Computed values

When monoclinic Cu2N2Sr [P2/m] ((010) biaxial strain, ε = +1.5%) is calculated with SevenNet-0 (machine-learned potential), the atomic volume is 14.6 Å3/atom.